formula; space group; case; functional; remark; result
α-cristobalite SiO2(101) surface with 4.9 single silanol groups per nm²; -; "N atom (in C10H31N5Ta; bonded to H, 2 C and Ta) of reacted Ta(NMe2)5 (turned into C10H31N5Ta (with H from the slab, on O)), adsorbed at a surface density of 0.61 × 10¹⁴ per cm²"; r2SCAN on r2SCAN+rVV10 geometries; other products may be lower; "Bader charge of N (ground state) -1.20 e; Bader charge of N (with the core hole, counting its charge) -1.21 e; adsorbate's gain of Bader electrons with the core hole (which overstates the charge transfer) 0.06"
aluminum nitride (AlN); -; V_N-C_N pair, charge 0, atom: N with 4 Al at 1.88 to 1.91 Å, 3.1 Å from the defect; DFT (r2SCAN); -; "Bader charge of N (ground state) -2.40 e; change in the Bader charge of N (from the perfect crystal) 0.00 e"
β-silicon nitride; P6_3/m, No. 176; point defect Si_i, net charge -2 e; DFT (r2SCAN); -; "Bader charge of N (mean over 4 atoms 2.9 Å from the defect's centre) -2.31 e; Bader charge of N (one atom 3.0 Å from the defect's centre) -2.32 e; Bader charge of Si (mean over 2 atoms 3.3 Å from the defect's centre) 3.08 e; Bader charge of N (mean over 2 atoms 3.3 Å from the defect's centre) -2.32 e; Bader charge of Si (mean over 2 atoms 3.9 Å from the defect's centre) 3.08 e; Bader charge of N (one atom 4.2 Å from the defect's centre) -2.30 e"
pristine Ru(0001); -; N atom (bonded to 2 C and Hf) of intact adsorbed Hf(NEtMe)4, adsorbed at a surface density of 0.63 × 10¹⁴ per cm²; r2SCAN on r2SCAN+rVV10 geometries; "the hole is probably overscreened in this small cell; a charge-transfer final state, so the main line may lie higher"; "Bader charge of N (with the core hole, counting its charge) -1.20 e; adsorbate's gain of Bader electrons with the core hole (which overstates the charge transfer) 0.66"
hydroxyl-covered monoclinic HfO2(-111) with OH densities of 2.3 nm⁻² (terminal) and 2.3 nm⁻² (bridging); -; "N atom (bonded to 2 H and C, and to Hf of the surface; donating an H bond to O) of intact adsorbed aniline, adsorbed at a surface density of 0.76 × 10¹⁴ per cm²"; r2SCAN on r2SCAN+rVV10 geometries; -; "Bader charge of N (ground state) -1.36 e; Bader charge of N (with the core hole, counting its charge) -1.33 e; adsorbate's gain of Bader electrons with the core hole (which overstates the charge transfer) 0.16"
bare amorphous InGaZnO4; -; "N atom (in C2H8NSi; bonded to 2 C and Si, and to Zn of the surface) of reacted SiH3(NMe2) (split into C2H8NSi (on O and Zn) and H (on Ga)), coverage 0.86 per nm²"; r2SCAN on r2SCAN+rVV10 geometries; "one small patch, and a learned potential made the glass; other products may be lower"; "Bader charge of N (ground state) -1.45 e; Bader charge of N (with the core hole, counting its charge) -1.30 e; adsorbate's gain of Bader electrons with the core hole (which overstates the charge transfer) 0.22"
pristine Ir(111); -; "N atom (in C6H18N3Sn; bonded to 2 C and Sn) of reacted Sn(NMe2)4 (split into C6H18N3Sn (on Ir) and C2H6N (on Ir)), adsorbed at a surface density of 0.98 × 10¹⁴ per cm²"; r2SCAN on r2SCAN+rVV10 geometries; other products may be lower; Bader charge of N (ground state) -1.26 e
gallium nitride (GaN); -; point defect As_Ga, net charge +2 e; DFT (r2SCAN); -; "Bader charge of N (mean over 4 atoms 1.8 Å from the defect's centre) -1.52 e; Bader charge of Ga (mean over 12 atoms 3.2 Å from the defect's centre) 1.62 e"
HfZrO4; Pc; N on O's site, polar orthorhombic phase, Hf and Zr in alternate (001) planes, charge +1, on the O site with 2 Hf at 2.04 to 2.13 Å and 1 Zr at 2.17 Å, atom: N with 1 O at 1.54 Å, 2 Hf at 2.15 to 2.20 Å and 2 Zr at 2.29 to 2.91 Å, part of the defect; DFT (r2SCAN); -; Bader charge of N (ground state) -0.98 e
sinoite (disilicon dinitride oxide); -; V_O-Al_Si pair, charge +1, atom: N with 2 Si at 1.70 to 1.71 Å and 1 Al at 1.75 Å, 1.7 Å from the defect; DFT (r2SCAN); the vacancy's electrons may be shared out unevenly; "Bader charge of N (ground state) -2.32 e; change in the Bader charge of N (from the perfect crystal) -0.01 e"
Ge(100)-(2×1) slab with one OH at the same end of every dimer in a row and one H at the opposite end; -; "N atom (in C9H24HfN3; bonded to 2 C and Hf; one of 3 alike) of the adsorbed product of the step O-H* + Hf(NEtMe)4 → O-Hf(NEtMe)3* + HNEtMe, adsorbed at a surface density of 0.78 × 10¹⁴ per cm²"; r2SCAN on r2SCAN+rVV10 geometries; the product may have lower forms; "Bader charge of N (ground state) -1.30 e; Bader charge of N (with the core hole, counting its charge) -1.20 e; adsorbate's gain of Bader electrons with the core hole (which overstates the charge transfer) 0.14; range of the initial-state N 1s shifts over the like atoms (highest less lowest) 0.26 eV"
pristine Al(111); -; "N atom (in C6H18HfN3; bonded to 2 C and Hf; one of 2 alike) of the adsorbed product of the step Hf(NMe2)4 → Hf(NMe2)3* + NMe2*, adsorbed at a surface density of 0.91 × 10¹⁴ per cm²"; r2SCAN on r2SCAN+rVV10 geometries; the product may have lower forms; "Bader charge of N (ground state) -1.29 e; range of the initial-state N 1s shifts over the like atoms (highest less lowest) 0.10 eV"
pristine Rh(111); -; "N atom (in C6H18HfN3; bonded to 2 C and Hf) of the adsorbed product of the step Hf(NMe2)4 → Hf(NMe2)3* + NMe2*, adsorbed at a surface density of 1.01 × 10¹⁴ per cm²"; r2SCAN on r2SCAN+rVV10 geometries; "the product may have lower forms; the hole is probably overscreened in this small cell"; "Bader charge of N (with the core hole, counting its charge) -1.20 e; adsorbate's gain of Bader electrons with the core hole (which overstates the charge transfer) 0.71"
bare TiN(100); -; "surface N atom (bonded to 4 Ti, and to Si of the adsorbate; 0.5 Å above the adsorbate-free surface's top heavy atom) beside intact adsorbed Si(nPr)Cl3, coverage 0.86 per nm²"; r2SCAN on r2SCAN+rVV10 geometries; "at best metastable, as a reacted form is lower; a bond of the surface opens"; "Bader charge of N (ground state) -2.04 e; Bader charge of N (with the core hole, counting its charge) -1.62 e"
CoSi2(111) without adsorbates, its outer trilayer consisting of one Co plane between two Si planes; -; "N atom (in C6H18N3Si; bonded to 2 C and Si, and to Si of the surface; one of 2 alike) of reacted SiH(NMe2)3 (split into C6H18N3Si (on Co and Si) and H (on Co)), adsorbed at a surface density of 0.91 × 10¹⁴ per cm²"; r2SCAN on r2SCAN+rVV10 geometries; other products may be lower; "Bader charge of N (ground state) -1.59 e; Bader charge of N (with the core hole, counting its charge) -1.37 e; adsorbate's gain of Bader electrons with the core hole (which overstates the charge transfer) 0.54"
Nb; Im-3m; N migration by the interstitial mechanism, at the highest saddle for diffusion in three dimensions, N next to 4 Nb; DFT (r2SCAN); -; "Bader charge of N -1.59 e; Bader volume of N 10.4 Å³"